| Compound | System | Functional | Remark | Result |
|---|---|---|---|---|
| α-O2Te | substitutional Re on the Te site (ReTe) | r²SCAN | this charge state isn't settled | d_min(Re–O), q = -3 1.74 Å; off-centre displacement of the Re atom at charge -3 0.53 Å |
| initially bare Nb(110), after adsorbing 4.3 S per nm² | 0.92 nm² cell | r2SCAN+rVV10 | from a provisional projection | initial-state average ICOHP of the back bonds to Nb left unbroken, for surface Nb that gains 1 added S neighbours -2.13 eV; average back-bond ICOHP to Nb after surface modification (unbroken bonds, surface Nb with 1 added S) -2.03 eV |